Computed values

Calculations on the reaction AlH2Cl* → AlH2* + Cl* on Al-terminated Al3Ti(110) with harmonic transition-state theory on r2SCAN+rVV10//rev-vdW-DF2 (remark: the same calculation in rev-vdW-DF2 missed its lab check on barriers) yield a log10 of the forward rate coefficient in s⁻¹ at 200 °C of 8.7, a log10 of the forward rate coefficient in s⁻¹ at 300 °C of 9.4, a log10 of the forward rate coefficient in s⁻¹ at 400 °C of 10.0, a 300 °C reverse rate constant per site at unit coverages, log10(k/s⁻¹) of 12.1 and a log₁₀ of the surface reaction probability per collision from the gas phase at 300 °C of 0.0.
Calculations on an O atom (bonded to 1 Ga and 3 Zn at 1.89 to 2.10 Å) in melt-quenched amorphous InGaZnO₄ (quench rate 270 K/ps) (defect-free, melt-quenched sample 8) with r²SCAN (remark: such values missed their lab check; a learned potential made the glass) yield a ¹⁷O NMR quadrupolar coupling parameter C_Q of -1.54 MHz and an asymmetry η_Q of the quadrupole coupling tensor of 0.48.
With DFT-LDA, we obtain for TiO₂ (anatase, 8 f.u.) with 2 of the Ti sites occupied by Al and 1 of the O sites vacant (lowest arrangement found, (001) film at +2% biaxial strain, space group P-1) (remark: not checked against measurements) a calculated band gap of 2.79 eV.
With r2SCAN+rVV10 on r2SCAN geometries, we obtain for one impact of a neutral 50 eV Ar atom on initially bare Cu(111), after adding 9.1 Cl per nm² (incident along the normal, aimed at a point 0.1 Å from the middle of the widest gap between the top atoms, on a line that passes 0.09 Å from Cu 0.5 Å below the top and 1.39 Å from Cu 2.5 Å below the top, slab at 0 K) (remark: not checked against measurements; the pseudopotentials make the closest collision's repulsion too high; collision chains can meet their periodic images in this cell; one trajectory, not a mean) a residual energy change ΔE (relaxed slab and departed species at rest minus unperturbed slab and free projectile) of 4.13 eV.
With r²SCAN, we obtain for ZrB₂ [No. 191] (AlB₂-type phase, under pure shear stress on (101̄0) along [1̄21̄0]) (remark: this method missed its lab check) an ideal shear strength (ISS) taken as the first peak in true stress of 36.0 GPa and a τ_ideal/G of 0.138.
With LAK on r2SCAN geometries, we obtain for an O atom (bonded to 1 In and 3 Zn; 1.71 Å from the defect) at interstitial H (charge -1; as a hydroxyl; nearest metals Zn at 2.1 Å, In at 2.4 Å, Zn at 2.5 Å, Zn at 2.6 Å and Zn at 2.9 Å) in In-Ga-Zn oxide (amorphous, 5:1:6 metal atomic ratio) (remark: such values missed their lab check; a learned potential made the glass; the structure isn't a minimum in HSE06; it may ionize in a larger cell; metals trap two of the electrons, and in HSE06 such forms are almost never as stable as charge +1; includes a lasting rearrangement of the glass) a ¹⁷O NMR quadrupolar coupling parameter C_Q of 2.49 MHz.
Calculations on O_i in a-In-Zn-O (In:Zn = 1:1) (E_F = E_c, μ = ½E(O₂), O_a–O_b peroxo species when q = 0, r(O_a–Zn) = 2.12 Å, r(O_a–In) = 2.19 Å, r(O_b–In) = 2.25, 2.34, 2.55 Å) with HISS (remark: a learned potential made the glass; not checked against measurements, and a related check on crystals missed; one site in one model; includes a lasting rearrangement of the glass) yield a defect formation energy, q = -2 of -1.01 eV.
With r2SCAN+rVV10, we obtain for the reaction Si-H + HF → Si-F + H2 of one molecule with one Si-H bond in Si-rich hydrogenated amorphous silicon nitride (a-SiN:H, 13 at.% H, Si₅₂N₅₆H₁₆ supercell) (at one 1.49 Å bond picked for a low transition state, with the attacked Si bonded to 1 H, 2 N and 1 Si, and the leaving H to 1 Si) (remark: this method missed its lab check on reaction energies; the glass is a bond-switching model) a reaction energy ΔE (from the isolated molecule and bare glass, byproduct released as gas, negative if favorable) of -1.52 eV.